First-principles data

With PBEsol+DMFT, we obtain for the neutral nickel vacancy (VNi) (12-fold site) in ZrNi5As (P4/mmm) (28-atom host supercell) a largest lasting moment of a d shell in the paramagnet of 0.051 μB and a largest instantaneous moment of a d shell of 1.030 μB.